Computed values

* ZrTaVSi6 (P2, monoclinic): PW91 (remark: doubtful: it includes the strain energy of another functional's geometry) energy of mixing from ZrTa2Si6 and ZrV2Si6 in the C222 structure 6.375 meV/atom